DFT results

Crystal	Symmetry	Functional	Remark	HSE06 migration barrier of interstitial Cu along the lowest-energy path [eV]
CaGe$_{2}$O$_{5}$	#2	HSE06 (on a learned potential's structures, which DFT didn't relax again where its forces were small, with any size correction from that potential's own relaxations, and in HSE06's lattice)	here with no correction for the supercell's size	1.442